- ZnInGaTe3S (P1): r²SCAN+rVV10 mean energy of the filled gallium 4s states measured from the valence band edge -7.07 eV, per-atom electron population of the occupied Ga(4p) states 1.9, per-atom electron population of the occupied Te(5s) states 1.7, mean energy of the filled tellurium 5s states measured from the valence band edge -10.73 eV, per-atom electron population of the occupied Te(5p) states 4.5, mean energy of the filled tellurium 5p states measured from the valence band edge -2.16 eV
- Th3P4-type Th₃As₄: r²SCAN+rVV10 mean energy of the filled arsenic 4p states measured from the valence band edge -2.17 eV
- Cs₂SnBr₄Cl₂ (C2/m): r²SCAN+rVV10 mean energy of the filled bromine 4p states measured from the valence band edge -1.20 eV, per-atom electron population of the occupied Cl(3p) states 5.5, mean energy of the filled chlorine 3p states measured from the valence band edge -1.70 eV
- SrLaAsS (R3m): r²SCAN+rVV10 mean energy of the filled arsenic 4p states measured from the valence band edge -0.81 eV, per-atom electron population of the occupied S(3p) states 5.1, mean energy of the filled sulfur 3p states measured from the valence band edge -2.71 eV
- cesium dysprosium zinc selenide (CsDyZnSe₃) (Cmcm): r²SCAN+rVV10 mean energy of the filled selenium 4p states measured from the valence band edge -1.79 eV
- potassium cadmium uranium chloride (KCdUCl₆) (P-31c): r²SCAN+U mean energy of the filled uranium 5f states measured from the valence band edge -0.07 eV, per-atom electron population of the occupied Cl(3p) states 5.5, mean energy of the filled chlorine 3p states measured from the valence band edge -4.02 eV
- Cs₂CeS₂Cl₂ (I4/mmm): r²SCAN+rVV10 mean energy of the filled sulfur 3p states measured from the valence band edge -1.65 eV, per-atom electron population of the occupied Cl(3p) states 5.6, mean energy of the filled chlorine 3p states measured from the valence band edge -3.08 eV
- barium aluminum telluride (BaAl₂Te₄) (P4/nbm): r²SCAN+rVV10 mean energy of the filled tellurium 5p states measured from the valence band edge -1.68 eV